Calculations on Mn at a substitutional site in cubic W (space group Pm-3n) (lowest-energy inequivalent site) with RPBE on r²SCAN geometries yield a magnetic moment of Mn of 1.57 μB.

With r²SCAN, we obtain for the substitutional-interstitial Mn-O pair (Mn on the Co site) in cubic Co (space group Fm-3m) (108-site supercell, 3.98 Å separation, 1 shared host neighbour, O coordinated by 6 Co, parallel moments) a magnetic moment of Mn of 3.42 μB and a magnetic moment of O of 0.17 μB.

Calculations on Mn interstitial migration in hexagonal Ti3SiC2 (space group P63/mmc) with PBEsol on r²SCAN geometries yield a magnetic moment of Mn (in the lowest state) of 0 μB.